First-principles data

The reaction Si-O + NH3 → Si-NH2 + H-O of one molecule with one Si-O bond in vitreous CaMgSi$_2$O$_6$ (lowest located in a site search for this bond type) was studied in PBE0-D3(BJ) on r²SCAN+rVV10 geometries (remark: the same calculation in r2SCAN+rVV10 missed its lab check on reaction energies; a learned potential made the glass; the search is unsure in glasses with a metal), where its reaction energy (from the free gas and the empty glass, negative if favourable) equals -0.13 eV.

Within LAK on r²SCAN geometries, a Zn atom (bonded to 4 O; to 5 O without the defect; 2.26 Å from the defect) at an O vacancy (charge 0; the missing O was bonded to 1 Ga and 3 Zn; nearest metals Ga at 1.4 Å, Zn at 1.6 Å, Zn at 2.2 Å, Zn at 2.3 Å and Zn at 3.2 Å) in gallium zinc oxide (amorphous, 1 Ga per 2 Zn) (remark: such values missed their lab check; a learned potential made the glass) is found to have a quadrupole coupling C_Q of ⁶⁷Zn of 15.7 MHz.

Within rev-vdW-DF2, the reaction C2* → 2 C* on Ru/Si-terminated CsCl-type RuSi(110) precovered with 12.3 Si per nm² (surface cell area 0.97 nm²) (remark: this method missed its lab check on clean surfaces' barriers; the saddle has no imaginary mode on a rigid slab) is found to have a reverse activation barrier from the separately adsorbed products of 1.36 eV.

Within ωB97M-V/SMD//B3LYP-D4, the second transition state in the aqueous cleavage of the Si-O bond of SiF3-OSn(OH)3 (a cluster model of a silicate of Sn) by OH⁻ (3 further explicit waters, etchant at 1 mol/L, associative path; at this point: 2 H transfers) is found to have a Si-O Wiberg bond order (bond to the leaving group) of 0.72, an intrinsic atomic orbital charge on the central Si of 1.98 e and an intrinsic atomic orbital charge on the leaving O of -0.97 e.

The reaction Hf-O + H2S → Hf-SH + H-O of one molecule with one Hf-O bond in vitreous HfO$_2$ (for one 2.12 Å Hf–O bond chosen for its low-energy transition state, attacked Hf coordinated by 7 O, leaving O by 3 Hf, Hf–O–Hf angles 103° and 141° to that bond) was studied in PBE0-D3(BJ) on r²SCAN+rVV10 geometries (remark: the same calculation in r2SCAN+rVV10 missed its lab check on reaction energies; a learned potential made the glass; other bonds change too; the search is unsure in glasses with a metal; the attacked bond doesn't fully break), where its reaction energy (from the free gas and the empty glass, negative if favourable) equals 0.34 eV.

Within rev-vdW-DF2, the surface reaction CHCHCCH(O)CH$_2$CHCC_ads → CHCHCCHO_ads + CH$_2$CHCC_ads over Rh(100) (remark: not checked against measurements) is found to have a reaction energy (each species adsorbed separately) of -0.87 eV.

The reaction Hf* + F* + Zn(C2H5)2(g) → Hf(C2H5)* + ZnF(C2H5)(g) at a top Hf atom (originally bonded to 6 F) on amorphous HfOF2 (1.39 nm² cell) was studied in r²SCAN+rVV10 (remark: not checked against measurements; a state may be metastable; one site of one small amorphous model), where its reaction energy of the ligand's uptake equals 1.08 eV.

Within HSE06-D3(BJ)//r²SCAN+rVV10, the reaction In-O-H* + SiH3(NiPr2) → In-O-SiH3* + HNiPr2 (next cycle's ligand exchange; following O-H* + InMe3 → O-InMe2* + CH4 and then O-InMe2* + H2O → O-InMe(OH)* + CH4 and then O-InMe(OH)* + H2O → O-In(OH)2* + CH4; the grafted In is bonded to one O and one OH of the surface) on α-cristobalite SiO2(101) with 4.9 single silanols per nm² (1.63 nm² cell) (remark: r2SCAN+rVV10 missed its lab check on barriers; a barrierless path may exist; a lower path may exist; other bonds change too; the starting surface has a lower form) is found to have a reverse barrier (from the adsorbed products) of 1.55 eV and an overall barrier (largest rise from any state to a later one, desorption included) of 1.34 eV.

Within r²SCAN molecular dynamics, one impact of a neutral 50 eV Ar atom on Br/Si(100)-(2×1) (two Br per dimer, one on each atom) (incident at 30° from the normal, on a line that passes 1.79 Å from Br 2.1 Å above the top and 1.40 Å from Si at the top, slab at 0 K, depths below the host's highest atom, negative above it) (remark: one trajectory, not a mean) is found to have a depth of the projectile (at 26.7 fs) of -2.75 Å, a depth of the projectile (at 31.2 fs) of -2.32 Å, a depth of the projectile (at 47.9 fs) of -0.82 Å, a depth of the projectile (at 192.5 fs) of -0.16 Å, a depth of the projectile (at 322.7 fs) of -2.91 Å and a depth of the projectile (at 418.1 fs) of -5.32 Å.

An O atom (neighbours Ga at 1.89 Å (which has 4 O), Zn at 2.06 Å (6 O), Ga at 2.12 Å (5 O), In at 2.14 Å (5 O)) in amorphous In-Ga-Zn-O (In:Ga:Zn = 3:1:2) (quenched structure 6, no defects, broadening of 1 eV, energy axis shifted so the ZnO peak matches experiment) was studied in LAK with a full core hole on r²SCAN geometries (remark: such values missed their lab check; a learned potential made the glass), where its onset of the O K-edge absorption (where the cross-section reaches 0.25 Mb) equals 532.25 eV, its centroid of the O K-edge absorption (over 528 to 548 eV) equals 538.77 eV, its peak energy of the O K-edge absorption (1st of 3 peaks) equals 535.3 eV, its peak energy of the O K-edge absorption (2nd of 3 peaks) equals 537.8 eV and its peak energy of the O K-edge absorption (3rd of 3 peaks) equals 546.1 eV.

the reaction Ru(C2H5)Cp(CO)2* + O* → Ru(C2H5)Cp(CO)* + CO2* on Ru(10-11) was studied in harmonic transition-state theory on rev-vdW-DF2 (remark: this method missed its lab check on barriers; a bond is so stretched that an adsorbate may be little more than its pieces; the saddle is only one stage's, and another may be higher; the barrier may be far too high, as the path may not begin at the reactant's lowest pose; DFT didn't follow the whole path), where its log10 of the backward rate constant in s⁻¹ (300 °C, per site at unit coverages) equals -2.8.

Within HSE, a Ge atom (bonded to 3 Si at 2.39 to 2.59 Å and 1 Ge at 2.51 Å; 2.1 Å from the defect's centre; 2.1 Å into the Si0.5Ge0.5 from the interface) at a Ge vacancy (charge -2; 0.7 Å into the Si0.5Ge0.5 from the interface) in a stack of pseudomorphic Si$_{0.5}$Ge$_{0.5}$/Si(001) (remark: one small model of the interface) is found to have an intrinsic-atomic-orbital (IAO) charge of Ge (ground state) of -0.12 e.

SiH2CH3 adsorbed on Si-terminated NbSi2(10-12) precovered with 16.3 F per nm² (1.53 nm² cell) was studied in rev-vdW-DF2 (remark: this method missed its lab check on clean surfaces; the surface itself rearranges; the layer rearranges into a higher form than its reference, and a lower one may exist; the layer has a lower arrangement that the search missed; may include a further rebuilding of the surface), where its formation energy (against CH4(g), SiH4(g) and H2(g)) equals 0.65 eV and its change in adsorption energy from the clean surface (positive if weaker) equals 1.50 eV.

the transition state for conversion of Rh(CH$_2$CHCH$_2$)$_3$ and CH$_3$SH into Rh(CH$_2$CHCH$_2$)$_2$(CH$_3$S) and CH$_3$CHCH$_2$ by homogeneous vapor-phase protonolysis (on the singlet potential energy surface) was studied in ωB97X-D3(BJ), where its Rh-C distance (breaking bond) equals 2.26 Å, its Rh-C Mayer bond order (breaking bond) equals 0.72, its H-S distance (breaking bond) equals 1.61 Å, its H-S Mayer bond order (breaking bond) equals 0.50, its Rh-S distance (forming bond) equals 2.35 Å and its Rh-S Mayer bond order (forming bond) equals 0.67.

An O atom (bonded to 3 In and 1 Ga at 1.87 to 2.36 Å) in indium gallium oxide (amorphous, 3 In per 1 Ga) (defect-free, melt-quenched sample 8) was studied in r²SCAN with semicore states (remark: such values missed their lab check; a learned potential made the glass; the sign means little, as η is near 1), where its quadrupole coupling C_Q of ¹⁷O equals 1.91 MHz.

Within r²SCAN+rVV10, the etch step *NH + HCl(g) → Cl (on 1 Ga) + *NH-H (HCl splitting its H-Cl bond; once the site has reacted with 1 HCl) on clean GaN(10$\bar{1}$0) surface (0.99 nm² surface cell) is found to have a change in the cell's outward dipole (after the step, with any gaseous product gone, from the surface before the step) of -0.18 e Å.